Computed values

[HSE03] 4H-silver, (11-20) slab, 4.3 Å slab: work function = 4.2 eV [measured: Ag (Fm-3m): work function = 4.52 eV]
[HSE12] Ba₂Se₃ (space group No. 36): computed band gap = 2.0 eV
[rVV10] Se₂Ti₃ (space group No. 139), tellurium-on-selenium substitution, 1/10 substitution: substitution energy = 1.0 eV
[rev-vdW-DF2] Ag₃AuO₁₀Ru₂ (space group No. 25): net magnetic moment = 0.0 μB per atom